We ran HSE06 hybrid DFT on Zn at the Ag position (ZnAg) in tetragonal AgBaTeF [P4/nmm, no. 129] (1 in 8) and found that its computed widest gap near the Fermi level is 1.954 eV and its computed gap between filled and empty levels is 0.000 eV.
We ran HSE06 hybrid DFT on tetragonal AgPdZr(110) surface [I4mm, no. 107] (4.9 Å film) and found that its density of states within about 0.2 eV of the Fermi level is 0.608 states/eV per atom.
We ran DFT (PBEsol) on a (111) film of Rb2ZrBr6 (about 12 Å thick (on the ordered crystal's own axes), with Cs for the outermost Rb) and found that its computed band gap is 2.8 eV.
When monoclinic CuAg5(010) surface [Cm, no. 8] (8.5 Å film) is calculated with DFT (PBEsol), the work function is 4.3 eV.
We ran r2SCAN+SOC on trigonal Mo2NbHfN4 [P3m1, no. 156] and found that its density of states within about 0.4 eV of the Fermi level is 0.489 states/eV per atom.
When Ca2Au2PSb [P3m1] is calculated with vdW-DF3-opt2, the density of states within about 0.2 eV of the Fermi level is 0.111 states/eV per atom.
When orthorhombic Cu3AsTe4 [Pmn21, no. 31] is calculated with HSE06 hybrid DFT, the computed band gap is 0.0 eV.
When a sheet of Li2HOCl [P4mm] (1 layer) is calculated with r2SCAN+rVV10 (remark: doubtful: it includes the strain energy of another functional's geometry), the formation energy is -1.7 eV/atom.